## single-silanol-terminated (101) surface of α-cristobalite SiO<sub>2</sub> with a hydroxyl density of 4.9 nm⁻², etch step (*O)Si(CH3)3 + HF(g) + H2O(g) → *OH + H2O(g) + SiF(CH3)3(g) (HF breaking the last Si-O back bond, with H2O as the proton's relay), cell area 1.63 nm²
RPBE//r2SCAN+rVV10 results
remark: r2SCAN+rVV10 missed its lab check on barriers
activation barrier (from the adsorbed state): 1.71 eV
transition-state energy (relative to the separated reactants): 1.12 eV
reverse barrier (from the adsorbed products): 1.96 eV

## otherwise H-terminated Ge(110), reaction Si2Cl6(g) → Si2Cl5* + Cl* (dissociative adsorption) at two bonded surface atoms (bare Ge and bare Ge), 1.36 nm² supercell
RPBE//r2SCAN+rVV10 results
remark: r2SCAN+rVV10 missed its lab check on barriers
activation barrier (from the adsorbed state): 0.67 eV
transition-state energy (relative to the separated reactants): 1.03 eV
reverse barrier: 1.02 eV
overall barrier (largest rise from any state to a later one): 1.03 eV